DFT results

## PtCu2, (001)-oriented film, ~11 Å thick, outermost Cu replaced by Ni
PBEsol+DMFT results
highest long-lived on-site d-electron moment in the paramagnetic (PM) phase: 0.887 Bohr magnetons
largest instantaneous d-shell magnetic moment: 1.051 Bohr magnetons

## (11-20)-oriented trigonal Ru2CoAg surface (space group #156), film thickness 4.0 Å
PBEsol+DMFT results
highest long-lived on-site d-electron moment in the paramagnetic (PM) phase: 1.361 Bohr magnetons
largest instantaneous d-shell magnetic moment: 1.805 Bohr magnetons
QP mass enhancement: 3.009

## tetragonal Co2AuS4 (space group #141), Mn_Au, site fraction 1/4
PBEsol+DMFT results
highest long-lived on-site d-electron moment in the paramagnetic (PM) phase: 3.966 Bohr magnetons
largest instantaneous d-shell magnetic moment: 4.072 Bohr magnetons

## hexagonal V2NAs (space group #194)
PBEsol+DMFT results
highest long-lived on-site d-electron moment in the paramagnetic (PM) phase: 0.324 Bohr magnetons
largest instantaneous d-shell magnetic moment: 1.848 Bohr magnetons
QP mass enhancement: 1.390

## trigonal MoVSe2Te2 (space group #156), Sc_V, site fraction 1/4
PBEsol+DMFT results
highest long-lived on-site d-electron moment in the paramagnetic (PM) phase: 0.899 Bohr magnetons
largest instantaneous d-shell magnetic moment: 2.037 Bohr magnetons

## NiPd2Fe (space group P4/mmm)
PBEsol+DMFT results
highest long-lived on-site d-electron moment in the paramagnetic (PM) phase: 2.886 Bohr magnetons
largest instantaneous d-shell magnetic moment: 3.013 Bohr magnetons

## hexagonal WNi3 (space group #194)
PBEsol+DMFT results
highest long-lived on-site d-electron moment in the paramagnetic (PM) phase: 0.065 Bohr magnetons
largest instantaneous d-shell magnetic moment: 1.056 Bohr magnetons
QP mass enhancement: 1.197

## monoclinic Mg3Nb2O7F (space group #8), well-separated dopants
PBEsol+DMFT results
highest long-lived on-site d-electron moment in the paramagnetic (PM) phase: 0.855 Bohr magnetons
largest instantaneous d-shell magnetic moment: 1.501 Bohr magnetons